{"compound": "MnFe2Si", "space_group": "Fm-3m", "system": "-1.6% biaxial strain in the (110) plane", "method": "PBEsol+SOC", "near-Fermi-level density of states (DOS, window half-width ≈ 0.2 eV) [states/eV per atom]": 0.974, "largest atomic spin magnetic moment [μ_B]": 2.376, "largest single-atom μ_orb (magnitude) [μ_B]": 0.014}
{"compound": "hafnium monosilicide (HfSi)", "space_group": "No. 194", "method": "r²SCAN", "near-Fermi-level density of states (DOS, window half-width ≈ 0.2 eV) [states/eV per atom]": 0.149, "ħω_p (directional average) [eV]": 2.163, "intraband plasma frequency ωp (E ∥ ab) [eV]": 1.628, "ħω_p,c [eV]": 2.957, "direction-averaged resistivity scaling figure of merit (ρ0λ) [10⁻¹⁶ Ω m²]": 61.74, "basal-plane resistivity scaling figure of merit (ρ0λ) [10⁻¹⁶ Ω m²]": 97.16}